Task: estimate the HSE06 hybrid DFT result for BaPb3Mg2F12 (Amm2) (remark: doubtful: the cell and its end members may not have kept one structure).
Answer: formation energy referenced to the I4/mmm phases of Ba2MgF6 and Pb2MgF6 -12.44 meV/atom